First-principles data

A surface O atom (bonded to 2 Al, and to Al of the adsorbate; level with the adsorbate-free surface's top heavy atom; one of 2 alike) beside the adsorbed product of the step O-H* + O-AlEt2* → (O)2AlEt* + C2H6 (earlier: AlEt3 monomer binds at O-H and loses Et as C2H6) on hydroxylated alpha-phase Al2O3 (0001) with 15.3 × 10¹⁴ bridging OH groups per cm² (θ = 0.73 nm⁻²) was studied in HSE06 ΔSCF on r2SCAN+rVV10 geometries (remark: its lab check passed, but had no case like this; the product may have lower forms), where its O 1s binding energy (referenced to the vacuum level of the adsorbate-free surface, calibrated to one measured line) equals 533.98 eV and its oxygen 1s core-electron binding energy shift (ΔCEBE) from the same level in the substrate equals -0.17 eV.
Within HSE06 ΔSCF on r2SCAN+rVV10 geometries, a surface O atom (bonded to Si, and to C of the adsorbate; 1.3 Å below the adsorbate-free surface's top heavy atom) beside reacted CO (turned into C2H3O (with CH3 from the slab, on O)) on α-cristobalite SiO2(101) with 4.9 OCH3 per nm² (coverage 0.61 per nm²) (remark: its lab check passed, but had no case like this; other products may be lower) is found to have an O 1s binding energy (referenced to the vacuum level of the adsorbate-free surface, calibrated to one measured line) of 537.55 eV and an oxygen 1s core-electron binding energy shift (ΔCEBE) from the same level in the substrate of 0.75 eV.
Within r2SCAN ΔSCF on r2SCAN+rVV10 geometries, an O atom (in C5H7O2; bonded to C, and to Zr of the surface) of reacted acetylacetone (enol) (split into C5H7O2 (on Zr) and H (on O)) on hydroxylated (001) face of monoclinic-phase ZrO2 bearing 7.5 bridging OH groups per square nanometer (θ = 0.93 nm⁻²) (remark: its lab check passed, but had no case like this; other products may be lower) is found to have an O 1s binding energy (referenced to the vacuum level of the adsorbate-free surface, calibrated to one measured line) of 536.26 eV, an oxygen 1s core-electron binding energy shift (ΔCEBE) from the same level in the substrate of 1.24 eV, an initial-state O 1s chemical shift referenced to the substrate signal of 0.38 eV and a final-state component of the O 1s CLS (referenced to the substrate line) of 0.86 eV.
Within r2SCAN ΔSCF on r2SCAN+rVV10 geometries, a surface O atom (bonded to 5 Mg, and to B of the adsorbate; 0.2 Å above the adsorbate-free surface's top heavy atom) beside intact adsorbed BF3 on bare MgO(100) surface (θ = 0.71 nm⁻²) (remark: its lab check passed, but had no case like this) is found to have an O 1s binding energy (referenced to the vacuum level of the adsorbate-free surface, calibrated to one measured line) of 535.88 eV, an oxygen 1s core-electron binding energy shift (ΔCEBE) from the same level in the substrate of 2.01 eV, an initial-state O 1s chemical shift referenced to the substrate signal of 1.51 eV and a final-state component of the O 1s CLS (referenced to the substrate line) of 0.50 eV.
A surface O atom (bonded to H and 2 Hf; 0.5 Å below the adsorbate-free surface's top heavy atom) beside reacted HBr (split into Br (on Hf) and H (on O)) on clean amorphous HfO2 surface (θ = 0.84 nm⁻²) was studied in r2SCAN ΔSCF on r2SCAN+rVV10 geometries (remark: its lab check passed, but had no case like this; one small patch, and a learned potential made the glass; other products may be lower), where its O 1s binding energy (referenced to the vacuum level of the adsorbate-free surface, calibrated to one measured line) equals 537.18 eV, its oxygen 1s core-electron binding energy shift (ΔCEBE) from the same level in the substrate equals 1.57 eV, its initial-state O 1s chemical shift referenced to the substrate signal equals 0.49 eV and its final-state component of the O 1s CLS (referenced to the substrate line) equals 1.08 eV.
An O atom (in C5MoO5; bonded to C; one of 5 alike) of reacted Mo(CO)6 (split into C5MoO5 (on O) and CO (on W)) on W(110), with half a layer of O in threefold hollows (2×1) (coverage 0.88 per nm²) was studied in r2SCAN ΔSCF on r2SCAN+rVV10 geometries (remark: its lab check passed, but had no case like this; other products may be lower), where its O 1s core-level binding energy relative to EF (calibrated against one experimental peak) equals 532.52 eV.
Within PBEsol ΔSCF on r2SCAN+rVV10 geometries, an O atom (bonded to Ru, and to Ti of the surface; one of 2 alike) of intact adsorbed RuO4 on clean anatase TiO2(101) (θ = 0.86 nm⁻²) (remark: its lab check passed, but had no case like this; less sure, as electrons probably drifted into a level that the hole pulls down) is found to have an O 1s binding energy (referenced to the vacuum level of the adsorbate-free surface, calibrated to one measured line) of 537.99 eV and an oxygen 1s core-electron binding energy shift (ΔCEBE) from the same level in the substrate of 2.32 eV.
Within PBEsol ΔSCF on r2SCAN+rVV10 geometries, a surface O atom (bonded to H and Zn; accepting an H bond from O; 0.6 Å above the adsorbate-free surface's top heavy atom) beside reacted B2H6 (rearranged) on hydroxylated (0001) surface of wurtzite ZnO with 5.6 bridging OH groups per nm² (θ = 0.92 nm⁻²) (remark: its lab check passed, but had no case like this; the slab has an unscreened polarization field; the slab's own field lowers the top's lines by roughly 0.2 eV against the substrate's; other products may be lower) is found to have an O 1s binding energy (referenced to the vacuum level of the adsorbate-free surface, calibrated to one measured line) of 534.45 eV and an oxygen 1s core-electron binding energy shift (ΔCEBE) from the same level in the substrate of 0.92 eV.
A surface O atom (bonded to 3 Ru, and to Nb of the adsorbate; 0.1 Å above the adsorbate-free surface's top heavy atom) beside intact adsorbed NbCl5 on Ru(0001)-p(2×2)-O (θ = 1/4, hcp sites) (θ = 0.99 nm⁻²) was studied in RPBE ΔSCF on r2SCAN+rVV10 geometries (remark: its lab check passed, but had no case like this), where its O 1s core-level binding energy relative to EF (calibrated against one experimental peak) equals 530.98 eV.
An O atom (in a molecule with no bond to the surface; bonded to H and C; accepting an H bond from O, donating an H bond to O) of intact adsorbed MeOH on TiN(111) with a complete O monolayer at the would-be N positions and 1/3 ML of H bound to O (θ = 1.08 nm⁻²) was studied in r2SCAN ΔSCF on r2SCAN+rVV10 geometries (remark: its lab check passed, but had no case like this; an idealized termination; the hole is probably overscreened in this small cell), where its O 1s core-level binding energy relative to EF (calibrated against one experimental peak) equals 533.58 eV.
Within r2SCAN ΔSCF on r2SCAN+rVV10 geometries, an O atom (in C2H6GaO; bonded to H and Ga, and to Ga of the surface; donating an H bond to O) of the adsorbed product of the step O-GaEt2* + H2O → O-GaEt(OH)* + C2H6 (earlier: GaEt3 binds at O-H and loses Et as C2H6) on amorphous InGaZnO4 with 6.9 OH groups/nm² (θ = 0.86 nm⁻²) (remark: its lab check passed, but had no case like this; one small patch, and a learned potential made the glass; the surface is metastable, as it has a lower form; the product may have lower forms) is found to have an O 1s binding energy (referenced to the vacuum level of the adsorbate-free surface, calibrated to one measured line) of 536.31 eV, an oxygen 1s core-electron binding energy shift (ΔCEBE) from the same level in the substrate of 1.77 eV, an initial-state O 1s chemical shift referenced to the substrate signal of 0.60 eV and a final-state component of the O 1s CLS (referenced to the substrate line) of 1.17 eV.
An O atom (bonded to C, and to Al of the surface; O-C 1.33 Å, O-surface Al 1.77 Å; one of 2 alike) of intact adsorbed Mo(CO)6 on bare AlN(10-10) surface (θ = 1.08 nm⁻²) was studied in HSE06 ΔSCF on r2SCAN+rVV10 geometries (remark: its lab check passed, but had no case like this; a bond of the surface opens), where its O 1s binding energy (referenced to the vacuum level of the adsorbate-free surface, calibrated to one measured line) equals 535.92 eV.
An O atom (bonded to H and C, and to Cu of the surface; donating an H bond to O) of intact adsorbed hexafluoroacetylacetone (enol) on clean Cu(100) (θ = 0.99 nm⁻²) was studied in r2SCAN ΔSCF on r2SCAN+rVV10 geometries (remark: its lab check passed, but had no case like this), where its O 1s core-level binding energy relative to EF (calibrated against one experimental peak) equals 532.45 eV.
Within r2SCAN ΔSCF on r2SCAN+rVV10 geometries, a surface O atom (bonded to 4 La; 0.9 Å below the adsorbate-free surface's top heavy atom) beside reacted HBr (split into Br (on La) and H (on O)) on bare hexagonal La2O3(0001) surface (θ = 0.83 nm⁻²) (remark: its lab check passed, but had no case like this; other products may be lower; a little less sure, as it converged slowly) is found to have an O 1s binding energy (referenced to the vacuum level of the adsorbate-free surface, calibrated to one measured line) of 532.97 eV.